First-principles data

Compound, Space group, Method, Remark, Offset of the lowest direct bandgap above the fundamental bandgap in one-shot GW before excitonic corrections [eV]
monoclinic Rb2TeO4, #14, G0W0 from r²SCAN, -, 0.00
chalcopyrite LiGaTe2, -, G0W0 from r²SCAN, -, 0.00
monoclinic Sr2AgTaO6, #11, G0W0 from r²SCAN, -, 0.17
monoclinic SiPN3, #9, G0W0 from r²SCAN, -, 0.08
hexagonal DyHCl2, #194, G0W0 from r²SCAN, 4f levels left out, 0.00
Rb5TbO4, Pmmn, G0W0 from r²SCAN, 4f levels left out, 0.00
monoclinic B2S3, #14, G0W0 from r²SCAN, -, 0.46
orthorhombic Hg2ZnS3, #36, G0W0 from r²SCAN, -, 0.00
SnB4S7, Pmn21, G0W0 from r²SCAN, -, 0.24
Ruddlesden-Popper Sr2TiO4, I4/mmm, G0W0 from r²SCAN, -, 0.29
tetragonal BaLa2PtO5, #127, G0W0 from r²SCAN, -, 0.27